First-principles data

r2SCAN+D4 predicts that monoclinic Li2TeSeO6F2 (Cm, no. 8) (remark: doubtful) has a hole conductivity effective mass (directional harmonic mean) of 6.208 m_0.
r2SCAN+D3(BJ)-ATM gives trigonal KMgBiCl6 (P312, no. 149) (remark: doubtful) a hole conductivity effective mass (directional harmonic mean) of 5.292 m_0.
r2SCAN predicts that orthorhombic SnSi4Ge5 (Imm2, no. 44) has a hole conductivity effective mass (directional harmonic mean) of 0.147 m_0.
PBEsol gives triclinic Mg6SO3Se2 (P1, no. 1) a hole conductivity effective mass (directional harmonic mean) of 1.040 m_0, a Hill shear modulus of 16.64 GPa, a VRH Young's modulus of 45.73 GPa, a max. Γ phonon freq. (computed cell) of 545.9 cm⁻¹, an energy of mixing ΔE_mix (reference states: Mg3S2Se and Mg3O2Se, both in space group Cc) of 38.54 meV per atom and a polycrystalline Poisson's ratio ν (Hill average) of 0.374.
TASK gives MgTl2Cl4 (C2/m) a hole conductivity effective mass (directional harmonic mean) of 1.141 m_0.
r2SCAN gives rhombohedral K3RbSeTe (R3m, no. 160) (remark: doubtful) a hole conductivity effective mass (directional harmonic mean) of 2.346 m_0.
PBEsol+D3 gives monoclinic Cs2Na3H5 (C2/m, no. 12) (remark: doubtful) a hole conductivity effective mass (directional harmonic mean) of 1.535 m_0.
PBEsol gives rhombohedral ScNaSSe (R3m, no. 160) (remark: doubtful) a hole conductivity effective mass (directional harmonic mean) of 0.425 m_0.
r2SCAN gives Na2YAuI5Br (P1) a hole conductivity effective mass (directional harmonic mean) of 0.824 m_0.
r2SCAN gives Ra2Ba3SrSe6 (Cm) a hole conductivity effective mass (directional harmonic mean) of 0.524 m_0, a max. Γ phonon freq. (computed cell) of 159.8 cm⁻¹ and an energy of mixing ΔE_mix (reference states: RaSr2Se3 and RaBa2Se3, both in space group P-3m1) of 5.594 meV per atom.
PBEsol gives monoclinic Ag3AlGa2O6 (C2/m, no. 12) (remark: doubtful) a hole conductivity effective mass (directional harmonic mean) of 1.101 m_0.
PBEsol predicts that monoclinic CaMg5Se6 (Cm, no. 8) (remark: doubtful) has a hole conductivity effective mass (directional harmonic mean) of 0.677 m_0.
AK13 predicts that In2S2Se (I41md) (remark: doubtful) has a hole conductivity effective mass (directional harmonic mean) of 2.166 m_0.
r2SCAN gives monoclinic Ba2SrGa2O6 (C2/m, no. 12) (remark: doubtful) a hole conductivity effective mass (directional harmonic mean) of 1.548 m_0.
LDA gives monoclinic Ca6SSe5 (C2/m, no. 12) a hole conductivity effective mass (directional harmonic mean) of 0.369 m_0.
AM05 predicts that B3N2P (Imm2) (remark: doubtful) has a hole conductivity effective mass (directional harmonic mean) of 0.311 m_0.